Computed values

Q: What does HSE06 give for In2Ga2BAs5 (space group Imm2) (Imm2 order with 60% unlike pairs)?
A: The density is 5.481 g/cm³ and the mean distance to the nearest neighbour is 2.414 Å.

Task: estimate the r²SCAN result for Ba3GeO (space group Pm-3m).
Answer: bulk modulus 42 GPa